Compound & Space group & Case & Functional & Remark & Result \\
\hline
orthorhombic HfZrTa2NbC5 & Imm2, no. 44 & - & LAK & - & density of electronic states g(E) within roughly 0.2 eV on either side of the Fermi level 0.287 states/eV per atom \\
Ta3VC4 & Pm-3m & -0.8% uniaxial strain along [001] & r²SCAN & - & density of electronic states g(E) within roughly 0.2 eV on either side of the Fermi level 0.434 states/eV per atom; strain energy 1.102 meV/atom; stress along the uniaxial loading direction (positive for tension) -4.559 GPa \\
tetragonal MnPt6In & P4/mmm, no. 123 & +1.8% shear strain between [110] and [001] & WC & - & density of electronic states g(E) within roughly 0.2 eV on either side of the Fermi level 0.796 states/eV per atom; spin polarization ratio near the Fermi energy 14.06 %; highest spin moment of any atom 3.602 μ_B \\
tetragonal PdIn2 & I4/mcm, no. 140 & - & optB88-vdW & doubtful & density of electronic states g(E) within roughly 0.2 eV on either side of the Fermi level 0.378 states/eV per atom \\